DFT results

Calculations on Sn₂TeSe [R3m, no. 160] with DFT-HSE06 yield a calculated direct band gap of 0.24 eV and a calculated band gap including spin-orbit coupling of 0.09 eV.
Calculations on CdSn4Te5 [R-3m] with r2SCAN+rVV10 yield a modulus of rigidity of 22 GPa and a modulus of elasticity in tension of 56 GPa.